Simulation summary

Task: estimate the MACE-MPA-0 (machine-learned potential) result for ZrCoSi2 in Pmn2_1 (remark: without LO-TO splitting).
Answer: highest zone-center phonon frequency 369 cm⁻¹